First-principles data

When MnMg2O4 (Cmmm) (at 300 K) is calculated with r2SCAN+U, the median mean free path of heat-carrying phonons is 29 nm, the median vg (heat carriers) is 4.7 km/s and the κ-weighted median phonon relaxation time is 6.5 ps.
We ran r2SCAN+SOC on negative charge carriers (e⁻) in ZnHg2S3 (P3m1) (remark: The undoped crystal's own electrons and holes change the coefficient by 10 μV/K or more up to 10¹⁸ per cm³ at 600 K and up to 10¹⁸ at 900 K, and the second set's often at heavier doping and lower temperature too. Those values hang on the gap, and on giving electrons and holes the same relaxation time. r2SCAN usually makes a gap too narrow. HSE06 gives these bands a gap of 0.97 eV) and found that its thermopower at 900 K for a doping level of 1e+18 cm⁻³ is -169 uV/K and its thermopower at 900 K for a doping level of 1e+19 cm⁻³ is -146 uV/K.
We ran r2SCAN on ErKO2 (R-3m) and found that its frequency of the strongest IR mode is 252 cm-1, its intensity of the strongest IR band is 1860 km/mol, its IR intensity summed over all modes is 2415 km/mol and its highest polar longitudinal optical phonon frequency is 529 cm-1.
We ran r2SCAN on BaAlSi4O3N5 (Cmc21) (remark: signs depend on the cell's orientation) and found that its piezoelectric strain constant d15 is -8.4 pC/N, its piezoelectric strain constant d24 is 1.2 pC/N, its piezoelectric strain constant d31 is -0.6 pC/N, its piezoelectric strain constant d32 is -0.1 pC/N and its piezoelectric strain constant d33 is 0.5 pC/N.
When BaRhP2O8 (C2/m) (at 300 K) is calculated with r2SCAN, the ω at 50% κph accumulation (100 nm grains) is 106 cm-1 and the ω at 90% κph accumulation (100 nm grains) is 391 cm-1.